First-principles data

- amorphous HfO2 with 6.7 OH per nm², reaction O-H* + Hf(NMe2)4 → O-Hf(NMe2)3* + HNMe2 (Hf(NMe2)4 = tetrakis(dimethylamido)hafnium) at a full inhibitor layer of chlorotrimethylsilane (bound by SiMe3Cl + H* → SiC3H9* + HCl; 2.5 per nm²), less one molecule per cell,, 1.19 nm² cell, gas at 10 Pa: transition-state theory on ωB97M-V//r2SCAN+rVV10 (remark: not checked against measurements; from a constrained structure, not a true saddle; one patch of a glass that a learned potential made; with estimated vibrations) log10 of the first-order rate constant for reaction of the adsorbed species, in s⁻¹, at 250 °C 11.7, log10 of the backward rate constant (s⁻¹) at 250 °C 9.6, log10 of the reaction probability at 250 °C 0.0